Computed values

Hg5CdS3Se3 in #156 (cell parameters taken from Hg5ZnS3Se3) was studied in HSE06, where its calculated minimum direct energy gap equals 0.256 eV.
Within BEEF-vdW, Ge6Si5C3 in Cm (at 4 GPa) is found to have a N(E) within ~0.4 eV of E_F of 0.062 states/eV per atom.
Within PBEsol, HfTi2Cr2N5 in #160 (ε_biax = -3.6% in the (10-10) plane) is found to have a calculated E_g of 0.00 eV.
Within SevenNet-0 (machine-learned potential), Sr3MoS6 in #12 (remark: doubtful: it relaxed to a cell whose proportions differ from the given one's by over 8%; without LO-TO splitting) is found to have an ω_max(Γ) of 383 cm-1.